Rb₂Pa₂O₅F₂ in I4/mmm, #139 | r2SCAN+SOC | spin-orbit-induced spin splitting in the valence band: 0.00 meV | VB spin-splitting coefficient α: 0.00 eV Å | energy separation of the spin-split conduction bands: 0.00 meV | linear spin-splitting coefficient of the conduction band: 0.00 eV Å
MgRh₆SiSb₃ in P6̄m2, #187 | r2SCAN meta-GGA | DOS at the Fermi level (SOC included): 0.37 per eV per atom
La₂YbPdPt₂Sn₃ in Amm2, #38 | r2SCAN meta-GGA | minimum Pd–Sn interatomic distance: 2.80 Å | minimum Pt–Sn interatomic distance: 2.86 Å | minimum Yb–Pt interatomic distance: 3.08 Å | minimum La–Pt interatomic distance: 3.09 Å
Na2CoPt2O6 in C2/m | r2SCAN+U | ⟨V_Bader⟩(Na): 8.1 Å3 | ⟨V_Bader⟩(Co): 9.4 Å3 | ⟨V_Bader⟩(Pt): 13.1 Å3 | ⟨V_Bader⟩(O): 13.3 Å3
CsNaZnCl₄ in P2₁/m, #11 | HSE06 hybrid DFT | computed smallest direct gap: 5.98 eV | computed E_gap with SO coupling: 5.97 eV
SrLa3Ru in Pm-3m | r2SCAN meta-GGA | reflectance at a wavelength of 450 nm: 52 % | reflectance at a wavelength of 550 nm: 52 % | reflectance at a wavelength of 633 nm: 46 % | reflectance at a wavelength of 650 nm: 46 %
ZnCoF₄ in C2/c, #15 | r2SCAN+U shifted to the HSE06 gap | refractive index at 589 nm for light polarized along b: 1.58 | refractive index along the c axis at 589 nm: 1.59 | n(589 nm) for E ⊥ bc: 1.59
LaPd₇As₂ in I4/mmm, #139 | r2SCAN meta-GGA | reflectance at a wavelength of 450 nm: 49 % | reflectance at a wavelength of 550 nm: 49 % | reflectance at a wavelength of 633 nm: 45 % | reflectance at a wavelength of 650 nm: 45 %
Sr₂Rh₄Bi₃ in Cmce, #64 | r2SCAN meta-GGA | Re(ε) at 633 nm: -3.0 | imaginary part of the dielectric function at 633 nm: 15
La₂CuFeO₆ in C2/m, #12 | r2SCAN+U | density of states effective mass for electrons: 1.2 m_e | conduction band effective density of states Nc at 300 K: 3.4e+19 per cm³ | gap to the next-higher conduction band in the same spin channel: 1.29 eV | ΔE from CBM to opposite-spin CBM: 1.74 eV | mh*: 0.51 m_e | hole DOS effective mass: 0.76 m_e
Ti3Pd2Zn in P4mm | r2SCAN meta-GGA | Im ε_inter at ħω = 3 eV: 11 | Im ε_inter at ħω = 5 eV: 10
Pd₂AuAl₂ in P4/mbm, #127 | r2SCAN meta-GGA | ⟨q_Bader⟩(Pd): -1.50 e | ⟨q_Bader⟩(Au): -0.72 e | ⟨q_Bader⟩(Al): 1.86 e
Sc₃Ni₆Zn₂ in Im3̄m, #229 | r2SCAN meta-GGA | bare conduction-electron plasma energy Ep: 2.64 eV | lowest plasmon frequency: 13.23 eV | −ε1/ε2 at 633 nm: 0.36 | total solar absorptance of an opaque surface: 38 % | visible transmittance T_vis at a film thickness of 10 nm: 19 % | average imaginary part of the interband relative permittivity (800–2500 nm): 41
Cr₃FeAs₄ in P2/m, #10 | r2SCAN meta-GGA | resistivity–mean free path product along the worst axis: 34.0 ×10⁻¹⁶ Ω m² | current spin polarization: 54 %
Cr₆AlSn in R3̄, #148 | r2SCAN meta-GGA | ⟨q_Bader⟩(Cr): 0.14 e | ⟨q_Bader⟩(Al): 0.09 e | ⟨q_Bader⟩(Sn): -0.94 e
Mg₄AlB₁₀ in P6/mmm, #191 | r2SCAN meta-GGA | bare conduction-electron plasma energy Ep: 6.57 eV | unscreened plasma energy (minimum over polarisation directions): 5.57 eV | −ε1/ε2 at 633 nm: 0.61 | total solar absorptance of an opaque surface: 35 % | visible transmittance T_vis at a film thickness of 10 nm: 55 % | width of the hyperbolic region: 0.00 eV
NdSb₂ in Cmce, #64 | r2SCAN+rVV10 | Re(ε) at 633 nm: 2.9 | imaginary part of the dielectric function at 633 nm: 11
NdCoC₂ in Cc, #9 | r2SCAN meta-GGA | principal EFG component Vzz at the Co site: -4.49 ×10²¹ V/m² | EFG asymmetry parameter η at the Co site: 0.50 | unsigned quadrupole coupling constant (QCC) of Co: 45.6 MHz | highest-frequency Co NQR line: 9.53 MHz
Ni₄Cu₂Zn in C2/m, #12 | r2SCAN meta-GGA | enthalpy of formation: 0.0 eV atom⁻¹
CaSn(PO₄)₂ in C2/c, #15 | r2SCAN meta-GGA | density of states effective mass for electrons: 0.70 m_e | conduction band effective density of states Nc at 300 K: 1.5e+19 per cm³ | energy distance from the lowest conduction band to the next: 0.50 eV | mh*: 2.4 m_e | hole DOS effective mass: 2.6 m_e | effective valence band density of states (300 K): 1.1e+20 per cm³
CaMgIn in P6̄2m, #189 | r2SCAN meta-GGA | ⟨q_Bader⟩(Ca): 1.31 e | ⟨q_Bader⟩(Mg): 1.19 e | ⟨q_Bader⟩(In): -2.50 e
BaSmCl5 in C2/c | r2SCAN+rVV10 (remark: 4f levels left out) | distance to the convex hull: 0.0 meV per atom | density: 4.26 g/cm³
La₂Zr₃Ge₄ in P2₁/c, #14 | r2SCAN meta-GGA | resistivity–mean free path product along the worst axis: 43.0 ×10⁻¹⁶ Ω m² | current spin polarization: 14 %
CsYbS₂ in R3̄m, #166 | r2SCAN+rVV10 | plasma energy ħω_p: 0.62 eV | rms Fermi velocity ⟨v_F²⟩^(1/2): 1.03 ×10⁵ m/s | resistivity–mean free path product (ρλ): 180 ×10⁻¹⁶ Ω m² | ħω_p,min: 0.21 eV | maximum Drude plasma frequency: 0.74 eV | ρλ product along the best axis: 128 ×10⁻¹⁶ Ω m²